Computed values

Within HSE06 hybrid DFT, alpha-ZnP2 is found to have a formation energy of -0.3 eV/atom. Experimentally, ZnP2 (P41212) has a formation enthalpy of -101.7 kJ/mol (tetragonal, 298 K). Within r2SCAN meta-GGA, cubic perovskite SrTaO3 in Pm-3m is found to have a density of 8.02 g/cm³, an energy above competing phases of 74 meV/atom, a cohesive energy of 6.78 eV/atom and a states at Fermi level of 0.22 per eV per atom. Within r2SCAN+rVV10, KCaSb in P63/mmc is found to have a density of 3.54 g/cm³, an energy above competing phases of 51 meV/atom and a cohesive energy of 2.91 eV/atom. TaSeS in P6_3mc was studied in rev-vdW-DF2, where its magnetic moment equals 0.0 μB/atom. In2SrP2 in P6_3/mmc was studied in HSE06 hybrid DFT, where its computed band gap equals 0.9 eV. WFeHg2O6 in P-1 was studied in r2SCAN+U, where its largest atomic moment equals 3.89 μB, its magnetisation equals 0.00 T and its lead of parallel spins over the best other order equals -14 meV per magnetic atom. Within r2SCAN meta-GGA, Ta5AuAsN3 in P3m1 (no spin) is found to have a volume of 13 Å³/atom. MnLiSbO4 in Imma was studied in r2SCAN+U, where its formation energy equals -1.9 eV/atom. NbReO4Cl4 in Amm2 was studied in r2SCAN+rVV10, where its formation energy equals -1.7 eV/atom. Ba3Si4H2 in P4_2/mnm was studied in r2SCAN meta-GGA, where its density equals 3.83 g/cm³, its energy above competing phases equals 70 meV/atom and its cohesive energy equals 3.72 eV/atom. CaRu2B2 in P2/m was studied in r2SCAN meta-GGA, where its density equals 6.59 g/cm³, its cohesive energy equals 5.72 eV/atom and its states at Fermi level equals 0.28 per eV per atom. YbTlF3 in Pm-3m was studied in r2SCAN+rVV10, where its volume equals 18 Å³/atom.